Simulation summary

Formula  System  Functional  Remark  Result
O₂Si-back-bonded Si dangling bond near the SiO2/Si(111) interface  1.4 Å into the amorphous SiO2 from interface 1, total charge 0, reaction: Si• + H2 → Si-H + H  r²SCAN  one path at one site in one model; the released atom ends up bonded, not free; an end point may not be fully relaxed; more than one step, with one saddle converged; the same calculation in HSE06 missed its lab check  barrier for the forward reaction 0.52 eV
an O vacancy near the interface of amorphous HfO2 on amorphous In2O3  6.5 Å into the amorphous In2O3 from interface 2, total charge 0, reaction: the O vacancy + H2 → 2 H on its cations  r²SCAN+rVV10  one path at one site in one model; not checked against measurements  barrier for the forward reaction 0.46 eV; ETS − EFS 0.75 eV; ΔE_rxn -0.29 eV
N vacancy near the interface of a Si3N4 layer on the polar faces of Al0.25Ga0.75N  1.4 Å into the Al0.25Ga0.75N from interface 1, the metal face, (0001), of Al0.25Ga0.75N against Si3N4, total charge +2, reaction: H in the N vacancy → the vacancy + H on a nearby anion  HISS  one path at one site in one model; not checked against measurements  barrier for the forward reaction 2.61 eV
near-interface N dangling bond back-bonded to three Ga atoms in Si3N4/GaN(1-100)  1.0 Å into the GaN from interface 2, total charge 0, reaction: N• + H2 → N-H + H  HSE  one path at one site in one model; the start was held apart, and is no minimum; a doubtful saddle; no saddle lies above both ends; more than one step, with one saddle converged; not checked against measurements  barrier for the forward reaction 0.00 eV
a C dangling bond (backed by three Si) near the interface of SiO2 on the polar faces of 4H-SiC  0.8 Å into the 4H-SiC from interface 2, the C face, (000-1), of 4H-SiC against SiO2, total charge 0, reaction: C-F + H2O → C-OH + HF  r²SCAN+rVV10  one path at one site in one model; an end point may not be fully relaxed; the reactants have a lower arrangement; not checked against measurements  barrier for the forward reaction 3.72 eV; ΔE_rxn -0.08 eV
N dangling bond bonded to three Ga, close to the interface of SiO2 on polar GaN faces  1.0 Å into the GaN from interface 2, the N face, (000-1), of GaN against SiO2, total charge 0, reaction: N• + H2 → N-H + H  r²SCAN+rVV10  one path at one site in one model; the reactants have a lower arrangement; not checked against measurements  barrier for the forward reaction 0.37 eV
O-vacancy defect near the interface between HfO2 and Ge(001)  0.4 Å into the amorphous HfO2 from interface 1, the upper (001) face of Ge against HfO2, total charge +1, reaction: H in the O vacancy → the vacancy + H on a nearby anion  HISS  one path at one site in one model; may include a change elsewhere in the stack; not checked against measurements  barrier for the forward reaction 0.86 eV; ETS − EFS 2.40 eV; ΔE_rxn -1.54 eV
O vacancy near the interface of an amorphous SiO2 layer on a MoS2 monolayer  2.5 Å into the amorphous SiO2 from interface 1, total charge 0, reaction: Si-Si + H2 → Si-H + H-Si  HISS  one path at one site in one model; an end point may not be fully relaxed; not checked against measurements  barrier for the forward reaction 2.11 eV; ETS − EFS 3.77 eV; ΔE_rxn -1.66 eV